DFT results

Calculations on a Cr_Sn center in Ruddlesden–Popper Ba3Sn2O7 (1 in 4) with DD-r2SCANH (remark: doubtful: the run may have ended in a false, metastable or unconverged electronic or spin state) yield a calculated widest gap in the density of states around EF of 2.997 eV, a calculated energy gap between occupied and unoccupied states of 0.000 eV and a highest spin moment of any atom of 2.077 μ_B.